Simulation summary

[SCAN] W3NbS7Se, 2D slab: density of states within about 0.2 eV of the Fermi energy = 0.281 states/eV per atom
[GGA-PBEsol] Hf3CdC in Cmcm, no. 63: density of states within about 0.2 eV of the Fermi energy = 0.594 states/eV per atom
[SCAN+rVV10] V3B4 in Immm, no. 71: density of states within about 0.2 eV of the Fermi energy = 0.389 states/eV per atom
[rev-vdW-DF2] L10 AuCu, +1.6% uniaxial strain along [110]: density of states within about 0.2 eV of the Fermi energy = 0.311 states/eV per atom, energy relative to the unstrained structure = 0.854 meV/atom, tension-positive uniaxial stress = 0.931 GPa
[optB88-vdW] Ti4AuIn3 in P4/mmm, no. 123: density of states within about 0.2 eV of the Fermi energy = 0.890 states/eV per atom
[HISS] VSi in P213, no. 198: density of states within about 0.2 eV of the Fermi energy = 0.288 states/eV per atom
[GGA-PBEsol] NbCr3Al2C2 in P3m1, -1% biaxial strain in the (0001) plane (remark: doubtful: the average over energy may be far from the value at the Fermi level itself, and can even change the other way): density of states within about 0.2 eV of the Fermi energy = 0.699 states/eV per atom
[TM] Zr6Si2BC in C2/m: density of states within about 0.2 eV of the Fermi energy = 0.680 states/eV per atom
[LDA (VWN)] WPtNi6 in P4/mmm, no. 123: density of states within about 0.2 eV of the Fermi energy = 0.769 states/eV per atom
[PBEsol+SOC] Y2BiO2 in I4/mmm, no. 139, +3.6% uniaxial strain along [100]: density of states within about 0.2 eV of the Fermi energy = 0.136 states/eV per atom
[OFR2] cubic Laves phase TaCo2: density of states within about 0.2 eV of the Fermi energy = 1.300 states/eV per atom, DOS spin polarization near EF = -25.38 %, maximum site-projected spin moment = 0.360 μB
[LDA (VWN)] FeRhPdGa in F-43m, no. 216: density of states within about 0.2 eV of the Fermi energy = 1.108 states/eV per atom, Fermi velocity averaged over the Fermi surface = 2.139 10⁵ m/s, DOS spin polarization near EF = -70.00 %, maximum site-projected spin moment = 2.996 μB